Calculated properties

TaZn2Al (space group P4/mmm), (111) surface, sites: 2 by RPA, on RPBE's structures -> RPA adsorption energy of CO -1.89 eV
orthorhombic CdGa2SiN4 (space group Pmn2_1) by HSEsol -> ΔHf -0.67 eV per atom
NaCu3Mn4O12 (space group Im-3) by r2SCAN -> elastic shear modulus 112 GPa, Young's modulus (Y) 290 GPa
triclinic La4W6O23F (space group P-1) by HSE06 -> computed E_gap 2.94 eV